| Formula | System | Method | Remark | Core-level Ti 2p3/2 binding-energy shift (relative to the substrate's own line) [eV] | Initial-state part of the Ti 2p3/2 shift (relative to the substrate's own line) [eV] | Final-state (screening) part of the Ti 2p3/2 shift (relative to the substrate's own line) [eV] |
|---|---|---|---|---|---|---|
| bare C54-phase TiSi₂(001) | surface Ti atom (bonded to 8 Si, and to C of the adsorbate; 0.1 Å below the adsorbate-free surface's top heavy atom) beside intact adsorbed CH2, areal coverage of 0.64 per square nanometer | r²SCAN ΔSCF on r²SCAN+rVV10 geometries | its lab check passed, but had no case like this; the thin slab distorts; the surface is metastable, as it has a lower form | 0.34 | 0.69 | -0.35 |